DFT results

Q: What does B3LYP-D4/C-PCM give for the first transition state (TS1) for breaking the Si-N bond of the Si3N4 model cluster Si(NH2)2F-N(SiH3)2 with H2PO4⁻(aq) (3 further explicit waters, etchant at 1 mol/L, associative path; at this point: Si-O forms and H transfer)?
A: The Si–N(leaving group) distance is 1.723 Å, the magnitude of the imaginary frequency ν‡ is 94 1/cm, the length of the forming Si–O bond is 2.350 Å and the forming bond–leaving group bond angle is 81 degrees.

Task: estimate the B3LYP-D4/C-PCM result for the intermediate in the aqueous cleavage of the Si-N bond of SiH3-NHSiH3 (a cluster model of hydrogen-rich nitride or polysilazane) by H3PO4 (3 further explicit waters, etchant at 1 mol/L, associative path; at this point: adduct).
Answer: Si–N(leaving group) distance 2.175 Å, d(Si–O) of the new bond 1.809 Å and angle θ between the newly formed bond and the bond to the leaving group (LG) 177 degrees